First-principles data

In0.0625Al0.5625Ga0.375N/In0.125Ga0.875N on GaN(0001) by HSE06+SOC (remark: this method failed a lab check: barrier for holes) => VBO (In0.0625Al0.5625Ga0.375N − In0.125Ga0.875N) -0.409 eV
Si0.6875Ge0.21875Sn0.09375/Si0.5Ge0.5 heterojunction, coherently strained to (110)-oriented Si0.6875Ge0.21875Sn0.09375 by HSE06+SOC => CBO (Si0.5Ge0.5 − Si0.6875Ge0.21875Sn0.09375) 0.117 eV, VBO (Si0.6875Ge0.21875Sn0.09375 − Si0.5Ge0.5) -0.0187 eV, calculated band gap Eg of Si0.6875Ge0.21875Sn0.09375 0.878 eV, calculated band gap Eg of Si0.5Ge0.5 0.976 eV
AlN/In0.0625Al0.9375N on GaN(0001) by HSE06+SOC => CBO (In0.0625Al0.9375N − AlN) -0.404 eV, calculated band gap Eg of AlN 5.08 eV, calculated band gap Eg of In0.0625Al0.9375N 4.72 eV
ZrS3(001)/cubic GeTe(110) interface by r²SCAN+rVV10 => ideal work of separation (W_sep) 0.283 J m⁻², minimum interfacial distance 3.53 Å, interface dipole barrier 0.121 eV
P3121 Te(10-10) on Pnma GeSe(100) by r²SCAN+rVV10 with HSE06 band edges => VBO (Te − GeSe) 0.337 eV, CBO (Te − GeSe) -0.583 eV
BAs(110) with an Ag(110) overlayer by r²SCAN+rVV10 with HSE06 band edges (remark: this method failed a lab check: a barrier's change between two metals on one substrate) => φBn 1.35 eV, φBp 0.405 eV
ZnTe(110)/BaSnO3(110) interface, coincidence cell 4 by r²SCAN+rVV10 => ideal work of separation (W_sep) 0.618 J m⁻², minimum interfacial distance 1.88 Å, interface dipole barrier -0.184 eV
I4/mmm ZrAl3(001) on I4/mcm Fe2B(101) by r²SCAN+rVV10 => ideal work of separation (W_sep) 3.44 J m⁻², minimum interfacial distance 2.25 Å, contact potential difference Φ(ZrAl3) − Φ(Fe2B) 0.0816 eV
Ni2Si(101)/Bi2Te2Se(0001) interface by r²SCAN+rVV10 (remark: this method failed a lab check: work of separation) => ideal work of separation (W_sep) 1.01 J m⁻²
CuScO2(10-10) with a cubic NbN(100) overlayer by r²SCAN+rVV10 with HSE06 band edges (remark: this method failed a lab check: a barrier's change between two metals on one substrate) => φBn 1.58 eV, φBp 2.08 eV
Pt(100)/Bi2GeO5(110) interface by r²SCAN+rVV10 (remark: this method failed a lab check: work of separation) => ideal work of separation (W_sep) 1.32 J m⁻²
R-3 SbI3(10-11) on P42/mnm SnO2(110) by r²SCAN+rVV10 with HSE06 band edges => VBO (SbI3 − SnO2) 2.06 eV, CBO (SbI3 − SnO2) 1.40 eV
Ba3Be/a-HfO2 by r2SCAN meta-GGA (remark: a learned potential made the glass; this method failed a lab check: effective work function on HfO₂) => gate electrode EWF 3.32 eV
In0.8125Ga0.1875Sb/In0.8125Al0.1875Sb on In0.8125Ga0.1875Sb(001) by HSE06+SOC => CBO (In0.8125Al0.1875Sb − In0.8125Ga0.1875Sb) 0.256 eV, VBO (In0.8125Ga0.1875Sb − In0.8125Al0.1875Sb) 0.0840 eV, calculated band gap Eg of In0.8125Ga0.1875Sb 0.0865 eV, calculated band gap Eg of In0.8125Al0.1875Sb 0.427 eV
WAlGe [P3212, trigonal] by r2SCAN meta-GGA => V/N 14.9 Å3/atom
film of Ag(001) on monoclinic tungsten trioxide-type WO3(001) by r²SCAN+rVV10 (remark: this method failed a lab check: a work of adhesion's change between two substrates) => separation work 0.770 J m⁻², interfacial work of adhesion (bounded above by 2γ of the metal) 0.767 J m⁻², equilibrium wetting angle θeq 114 °
Fd-3m CoCr2O4(100) on P4/nmm TmOI(001) by r²SCAN+rVV10 => ideal work of separation (W_sep) 0.251 J m⁻², minimum interfacial distance 3.26 Å, interface dipole barrier 0.571 eV
Si2CN4(100)/CuInSe2(110) junction by r²SCAN+rVV10 with HSE06 band edges => VBO (Si2CN4 − CuInSe2) -1.40 eV, CBO (Si2CN4 − CuInSe2) 3.62 eV
ZrGe on Si(001) by r²SCAN with HSE06 band edges => φBn 0.324 eV, φBp 0.795 eV
Ca2MgNi16 [R3m], (02-21) surface by r2SCAN meta-GGA => specific surface energy 1.89 J m⁻²
K2PtS2(001)/ZnF2(100) interface by r²SCAN+rVV10 => ideal work of separation (W_sep) 0.400 J m⁻², minimum interfacial distance 2.64 Å, interface dipole barrier -2.67 eV
Cmc21 Bi2SiO5(100) on P4bm Ba2TiSi2O8(100) by r²SCAN+rVV10 with HSE06 band edges => VBO (Bi2SiO5 − Ba2TiSi2O8) 0.562 eV, CBO (Bi2SiO5 − Ba2TiSi2O8) -1.56 eV
AlInN2(100) [wurtzite (11-20)]/CsAu(110) junction by r²SCAN+rVV10 with HSE06 band edges => VBO (AlInN2 − CsAu) -1.24 eV, CBO (AlInN2 − CsAu) 0.205 eV
Fm-3m TiN(100) on P63/mmc InSe(0001) by r²SCAN+rVV10 with HSE06 band edges (remark: this method failed a lab check: a barrier's change between two metals on one substrate) => φBn -0.499 eV, φBp 1.62 eV